Simulation summary

According to r2SCAN, a neutral Zr-on-Pt antisite (next to 4 Mg and 4 Zr) in Mg2ZrPt3 (space group P-3m1) (36-atom cell, from the pure elements) has a ΔE_f of 2.85 eV.

According to PET-OMat-S+D3(BJ) (machine-learned potential), neutral As on the P site (next to 1 Al and 3 Ga) in ordered Ga0.625Al0.375P0.25As0.75 (space group Pm, No. 6) (32-site supercell, all Δμ = 0 relative to the elemental phases) has a ΔE_f of 0.24 eV.

At the PET-OMat-S (machine-learned potential) level, neutral Pt on the Fe site (next to 4 Co and 10 Fe) in Fe9Co2Pt (space group P4/mmm, No. 123) (24-site supercell, all Δμ = 0 relative to the elemental phases) shows a ΔE_f of -0.18 eV.

According to HSE06, neutral In on the Ti site (next to 4 In and 4 Ti) in Ti3In (space group Fm-3m, No. 225) (in the titanium-rich limit, using a cell of 32 atoms) (remark: doubtful: it includes the strain energy of another functional's geometry) has a ΔE_f of 0.79 eV.

At the PET-MAD-S 1.6 (machine-learned potential) level, a neutral In vacancy (site 4 of 5) in ordered In0.625Ga0.375As0.375Sb0.625 (space group Cm, No. 8) (32-site supercell, all Δμ = 0 relative to the elemental phases) shows a ΔE_f of 2.52 eV.

According to SevenNet-0 (machine-learned potential), a neutral Zn vacancy (12-fold site) in ScCu2Zn10 (space group P-1, No. 2) (26-site supercell, all Δμ = 0 relative to the elemental phases) has a ΔE_f of 0.64 eV.

According to r²SCAN+SOC, neutral C in an interstitial position in Ti4SbN2S (space group P-6m2, No. 187) (32-site supercell, all Δμ = 0 relative to the elemental phases) has a ΔE_f of 3.48 eV.

According to r2SCAN, a neutral Zr vacancy (site 1 of 3) in Hf2Zr5C7 (space group R-3m) (42-atom cell, from the pure elements) has a ΔE_f of 9.82 eV.

According to vdW-DF-cx, a neutral Zn vacancy (site 2 of 4) in Zn7SSe6 (space group Imm2) (28-atom cell, from the pure elements) (remark: doubtful: it includes the strain energy of another functional's geometry) has a ΔE_f of 3.28 eV.

According to MACE-MPA-0 (machine-learned potential), a neutral Nb vacancy in D022 NbAl3 (in the niobium-rich limit, using a cell of 36 atoms) has a ΔE_f of 2.71 eV.

At the SevenNet-l3i5 (machine-learned potential) level, neutral Bi on the Ag site in AgCuIn2Bi2 (space group F222, No. 22) (36-site supercell, all Δμ = 0 relative to the elemental phases) shows a ΔE_f of 0.65 eV.

At the AM05 level, a neutral Nb vacancy (next to 3 Nb and 5 Ru) in Nb2Ru (space group P-3m1, No. 164) (in the ruthenium-rich limit, using a cell of 54 atoms) (remark: doubtful: it includes the strain energy of another functional's geometry) shows a ΔE_f of 3.12 eV.

At the BLYP+D3 level, a neutral Al vacancy (next to 1 N) in Al5NP4 (space group I-4, No. 82) (30-site supercell, all Δμ = 0 relative to the elemental phases) (remark: doubtful: it includes the strain energy of another functional's geometry) shows a ΔE_f of 5.24 eV.

At the r2SCAN level, a neutral native C interstitial in Cs2LiCoC6N6 (space group Fm-3m, No. 225) (32-site supercell, all Δμ = 0 relative to the elemental phases) shows a ΔE_f of 7.37 eV.

At the PBEsol level, a neutral Te vacancy in Pb2CdSeTe2 (space group P-3m1, No. 164) (24-site supercell, all Δμ = 0 relative to the elemental phases) shows a ΔE_f of 1.85 eV.

According to PBEsol, a neutral O vacancy in K2H2MnOF5 (space group P21/m, No. 11) (44-site supercell, all Δμ = 0 relative to the elemental phases) (remark: not the ground state) has a ΔE_f of 3.53 eV.

At the r2SCAN level, a neutral Zr vacancy in La3ZrO (space group Pm-3m) (40-atom cell, from the pure elements) shows a ΔE_f of 0.45 eV.

At the r2SCAN level, a neutral Fe-on-Al antisite in MnFeAl2 (space group Fm-3m) (32-atom cell, from the pure elements) shows a ΔE_f of -0.13 eV.

At the LDA level, a neutral Ti vacancy in Ti2VGe6 (space group C222) (36-atom cell, from the pure elements) (remark: doubtful: it includes the strain energy of another functional's geometry) shows a ΔE_f of 3.36 eV.

At the HSE06 level, a neutral Ba vacancy (6-fold site) in Ba4N2HBr (space group R-3m) (32-atom cell, from the pure elements) shows a ΔE_f of 3.69 eV.

According to rVV10, a neutral Se vacancy (site 2 of 7) in In7GaSe7S (space group Pm) (32-atom cell, from the pure elements) has a ΔE_f of 2.13 eV.

According to r2SCAN, neutral vanadium on the Ta site (site 2 of 2) in Ta2NbV3N6 (space group P-6, No. 174) (36-site supercell, all Δμ = 0 relative to the elemental phases) has a ΔE_f of 0.68 eV.

At the PBEsol level, a neutral Ba vacancy (next to 2 Ge, 3 I and 1 Te) in Ba4GeTeI2 (space group P2/m, No. 10) (32-site supercell, all Δμ = 0 relative to the elemental phases) (remark: doubtful) shows a ΔE_f of 2.90 eV.

At the r²SCAN+D3(BJ) level, a neutral S vacancy (site 2 of 6) in ordered SnS1.5Te0.5 (space group P1, No. 1) (24-site supercell, all Δμ = 0 relative to the elemental phases) shows a ΔE_f of 1.99 eV.